DFT results

| crystal | symmetry | functional | average DOS within approximately ±0.4 eV of the Fermi level [states/eV per atom] |
|---|---|---|---|
| Sc5TiRu8In2 | P2/m | N12 | 0.842 |
| bilayer nickelate La326 | - | DFT-LDA | 0.630 |